First-principles data

a-Ga2O3, O atom (neighbours Ga at 1.86 Å (which has 4 O), Ga at 1.92 Å (4 O), Ga at 1.99 Å (5 O); 2.9 Å from the defect) at an O vacancy (charge +1; the missing O was bonded to 3 Ga; nearest metals Ga at 1.7 Å, Ga at 2.0 Å, Ga at 2.3 Å, Ga at 3.3 Å and Ga at 3.3 Å) / HSE06 on r²SCAN geometries (remark: not checked against measurements; a learned potential made the glass; this form is never the stable one in HSE06) / isotropic ¹⁷O hyperfine coupling -64.7 MHz / principal ¹⁷O hyperfine value (smallest in size) -55.1 MHz / principal ¹⁷O hyperfine value (middle in size) -55.5 MHz / principal ¹⁷O hyperfine value (largest in size) -83.6 MHz
monoclinic hafnium oxide, O-site N next to Hf-site Si, defect charge 0, S = 1/2, O position (4 × Hf, d_avg = 2.20 Å), ~C1 point symmetry / DD-PBE0 on HSE06 geometries (remark: this charge is never the stable one) / net spin on all the Hf atoms 0.01 electrons / net spin on all the N atoms 0.77 electrons / net spin on all the O atoms 0.22 electrons / net spin on all the Si atoms 0.00 electrons
polar orthorhombic (Pca21) HfO2 with Sc on 6.25% of the cation sites and compensating vacancies on 1.56% of the O sites, (001) film at -3% biaxial strain, one quasi-random Hf30Sc2O63 cell, single domain, axis 1 the long one and 3 along the polarization as counted from fluorite / DFT (PBEsol) (remark: not checked against measurements) / elastic constant C44 88 GPa / elastic constant C55 100 GPa / elastic constant C66 144 GPa
interstitial H near the interface of amorphous HfO2 on amorphous In3GaZn2O8, 5.6 Å into the amorphous HfO2 from interface 2, bonded to 1 Hf + 1 O at charge +1, bonded to 2 Hf at charge -1 / r2SCAN meta-GGA (remark: one site in one model; one charge is only metastable; the same calculation in HSE06 missed its lab check) / transition level above valence band of amorphous In3GaZn2O8 (+1/-1) 2.51 eV
α-quartz silica, Si-site As next to Si-site Ga, defect charge of 0 / r2SCAN meta-GGA (remark: such values missed their lab check) / initial-state O 1s binding-energy shift from the perfect crystal (one atom 3.0 Å from the defect's centre) 1.50 eV / initial-state Si 2p binding-energy shift from the perfect crystal (one atom 3.5 Å from the defect's centre, the lower in value of 2 sorts there) -0.56 eV / initial-state Si 2p binding-energy shift from the perfect crystal (one atom 3.5 Å from the defect's centre, the higher in value of 2 sorts there) 0.51 eV / initial-state Si 2p binding-energy shift from the perfect crystal (one atom 3.8 Å from the defect's centre) -0.53 eV / initial-state Si 2p binding-energy shift from the perfect crystal (one atom 3.9 Å from the defect's centre) 0.52 eV / initial-state Si 2p binding-energy shift from the perfect crystal (one atom 4.2 Å from the defect's centre) 0.47 eV
MoCl5/Mo(321) / rev-vdW-DF2 (remark: this method missed its lab check on binding energies; some starts fell apart, so it may be short-lived) / harmonic free energy of adsorption at 10 Pa (200 °C) -5.58 eV / harmonic free energy of adsorption at 10 Pa (300 °C) -5.29 eV / harmonic free energy of adsorption at 10 Pa (400 °C) -5.01 eV
elementary step cyclo[C(CHC)CHCHCHCHCH]* + O* -> cyclo[C(CHC)CHCCHCHCH]* + OH* on the Ru(0001) surface / optB88-vdW//rev-vdW-DF2 (remark: not checked against measurements) / reaction energy (each species adsorbed separately) 1.08 eV
partially Cl-terminated GaN(0001) (three Cl to every four top Ga atoms), surface N atom (bonded to 4 Ga; 2.8 Å below the surface's top heavy atom; one of 12 alike) / r²SCAN on r²SCAN+rVV10 geometries (remark: the slab has an unscreened polarization field) / Bader charge of N (ground state) -1.59 e / Bader charge of N (with the core hole, counting its charge) -1.34 e / range of the initial-state N 1s shifts over the like atoms (highest less lowest) 0.25 eV
low-density amorphous InGaZnO4 (5.53 g/cm³), O atom (neighbours Zn at 2.04 Å (which has 4 O), In at 2.17 Å (5 O), In at 2.22 Å (5 O), In at 2.30 Å (4 O); 2.48 Å from the defect) at an O vacancy (charge +1; the missing O was bonded to 3 In; nearest metals In at 2.1 Å, In at 2.3 Å, In at 2.4 Å, Ga at 3.6 Å and Zn at 3.7 Å) / LAK on r²SCAN geometries (remark: a learned potential made the glass; this form is never the stable one in HSE06) / net s spin on the atom (in its PAW sphere) 0.011 electrons / net p spin on the atom (in its PAW sphere) 0.068 electrons
Al1 Os1 (space group Pm-3m), Cl at a vacancy trap on the Al sublattice, Cl coordinated by 4 Al and 3 Os, one Os displaced from its site onto the Al sublattice, vacancy formation energy included, Cl referenced to Cl2 gas and removed Al to elemental Al / r2SCAN meta-GGA (remark: not checked against measurements) / solution energy (without zero-point energy) 4.63 eV / solution energy (with zero-point energy) 4.65 eV
gaseous BH2N(C(CH3)(NCH3))(CH3), 10 Pa in 100 Pa of N2 / unimolecular rate theory on ωB97M-V//PBE0-D3(BJ) (remark: this method missed its lab check on main-group rates; faster routes may be missing) / log10 of an upper bound on the total one-step unimolecular decomposition rate in s⁻¹ (100 °C) -19.2 / log10 of an upper bound on the total one-step unimolecular decomposition rate in s⁻¹ (200 °C) -11.3 / log10 of an upper bound on the total one-step unimolecular decomposition rate in s⁻¹ (300 °C) -6.2 / log10 of an upper bound on the total one-step unimolecular decomposition rate in s⁻¹ (400 °C) -2.6 / temperature at which an upper bound on the total one-step unimolecular decomposition rate reaches 0.01 s⁻¹ 420 °C
bare NiSi(010), in the setting Pnma, whose b is the shortest axis, surface Ni atom (bonded to 5 Si, and to Cl of the adsorbate; level with the adsorbate-free surface's top heavy atom) beside reacted SnCl4 (split into Cl2Sn (on Ni and Si) and 2 × Cl (on Si)), coverage 0.89 per nm² / r²SCAN+rVV10 (remark: the thin slab distorts; the surface is metastable, as it has a lower form; other products may be lower) / shortest bond length Ni-Si 2.31 Å / longest bond length Ni-Si 2.57 Å / bond length Ni-Cl (to the adsorbate) 2.54 Å